Calculated properties

At the PBEsol ΔSCF on r2SCAN+rVV10 geometries level, a surface Al atom (bonded to 5 O; 0.7 Å below the adsorbate-free surface's top heavy atom) beside reacted SiH2 (split into Si (on O) and 2 × H (on Al)) on bare (0001) surface of α-Al2O3 (surface coverage 0.73 nm⁻²) (remark: its lab check passed, but had no case like this; other products may be lower) shows a binding energy offset of the aluminum 2p3/2 photoemission peak from the substrate's own peak of 0.10 eV.
According to r2SCAN ΔSCF on r2SCAN+rVV10 geometries, a surface Al atom (bonded to 6 Ni and 4 Al, and to Co of the adsorbate; level with the adsorbate-free surface's top heavy atom) beside intact adsorbed CoCp(CO)2 on bare NiAl(110) (coverage 1.08 per nm²) (remark: its lab check passed, but had no case like this) has a binding energy offset of the aluminum 2p3/2 photoemission peak from the substrate's own peak of -0.07 eV, an Al 2p3/2 initial-state shift vs. the substrate line of 0.08 eV and an Al 2p3/2 XPS shift due to final-state effects, measured from the substrate's own peak of -0.15 eV.